r²SCAN+rVV10, averaged at 300 K predicts that Pb₂AuI₇ [P-1] has a mean hole effective mass mh* of 1.29 mₑ.